Calculated properties

Crystal; Space group; System; Method; Remark; Electronic DOS in a window of about ±0.4 eV centered on the Fermi energy [states/eV per atom]
SnCdRh₂; Fm3̄m, cubic; -; GGA-PBEsol; doubtful; 0.472
AgInTe2; R3m; neutral Ag-on-In antisite, 28-atom cell; GGA-PBEsol; doubtful; 0.263